Simulation summary

HfZrO4 (space group Pc), La on Zr's site next to interstitial H, polar orthorhombic phase, Hf and Zr in alternate (001) planes, charge -2; r²SCAN (remark: such values missed their lab check, which had only other elements; the frozen core may make Hf's shifts 10 to 20% too large); initial-state shift in Hf 4f core-electron binding energy (ΔCEBE) from its perfect-crystal value, for a single atom 2.6 Å from the defect center -0.42 eV